Computed values

With PBEsol on r²SCAN geometries, we obtain for copper interstitial migration in palladium silicide (P-62m) (remark: not checked against measurements; the whole cell distorts, so it may depend on the cell's size; a lower path may be missing) an Em in the (001) plane of 2.08 eV, a 3D migration barrier of 3.16 eV and a solution energy at the highest saddle point, relative to bulk Cu of 2.53 eV. Calculations on diffusion of the interstitial O along the coincidence interface of C54 TiSi2(001) with Ti-terminated TiN(111) (7:19 surface cell match, 4.2° rotation, TiN strained by -3.1% and -3.6%, a < b < c setting) with r2SCAN meta-GGA (remark: this method missed its lab check; an idealized interface; the host has moments that may be an artifact; not relaxed in its magnetic state; the interface was relaxed in a higher electronic state) yield a ΔEm ([110]) of 1.83 eV, a migration barrier in the plane, perpendicular to [110] of 1.83 eV, a migration barrier along the easiest direction, referenced to bulk of 1.37 eV and a migration barrier in the easiest direction minus the bulk's, plus the segregation energy of -1.40 eV. Calculations on boron interstitial migration in gallium phosphide (path: the lowest for long-range travel, charge -1) with HSE06 hybrid DFT (remark: not checked against measurements) yield a barrier height for migration of 0.88 eV. Calculations on diffusion of the interstitial H along the Σ3 (111)[1-10] symmetric tilt grain boundary in rock-salt TiN with r2SCAN meta-GGA (remark: not checked against measurements) yield a ΔEm ([1-10]) of 1.50 eV, a ΔEm ([11-2]) of 1.50 eV, a migration barrier along the easiest direction, referenced to bulk of 1.06 eV and a migration barrier in the easiest direction minus the bulk's, plus the segregation energy of -0.35 eV.